First-principles data

formula & space group & system & theory & remark & result \\
\hline
Ti$_2$RuRh & Fm$\bar{3}$m & (110) facet, 8.6 Å thin film & GGA-PBEsol & - & surface energy 2.2 J/m² \\
stannite Cu$_2$CdSnSe$_4$ & I$\bar{4}$2m & Ta$_{Sn}$, site fraction 1/4 & HSE06 hybrid DFT & doubtful & net spin moment of the cell 0.000 μB; largest spin moment on one atom 0.000 μB \\
Na$_5$H$_4$F & C2/m & (110) facet, 9.5 Å thin film & GGA-PBEsol & - & electron affinity 1.3 eV \\
LaRh$_4$Sn$_6$ & I$\bar{4}$2m & (001) facet, 4.8 Å thin film & r2SCAN meta-GGA & - & work function 4.6 eV \\
TiNi3Al4 & I4/mmm & (100) surface, 5.8 Å film & HSE06 hybrid DFT & doubtful: it includes the strain energy of another functional's geometry & surface energy 1.8 J/m² \\
Pt$_2$B & Fddd & neutral Pt$_{i}$, 24-site supercell & r2SCAN meta-GGA & - & largest shift of a host atom 1.762 Å \\
Mg$_5$Pd$_6$Sn & P2/m & Li$_{Pd}$ (next to 7 Mg, 6 Pd and 1 Sn), site fraction 1/12 & optB86b-vdW & - & density of states within about 0.4 eV of the Fermi level 0.371 states/eV per atom \\
Pb2Sn2Se3Te & Pmm2 & - & r2SCAN meta-GGA & - & volume 30 Å³ per atom \\
LiYS$_2$ & I4$_1$/amd & (001) facet, 11.0 Å thin film & HISS & - & calculated smallest direct gap 3.587 eV \\
Pd$_7$Ni$_5$ & C2/m & (100) facet, 10.9 Å thin film & GGA-PBEsol & - & calculated band gap 0.0 eV \\
BaSrTiSnO6 & F-43m & - & r2SCAN meta-GGA & doubtful & hole mass (harmonic mean over directions) 1.131 m_e \\
Cs2NiPo2 & Immm & (010) surface, 12.6 Å film & GAM & - & work function 3.3 eV \\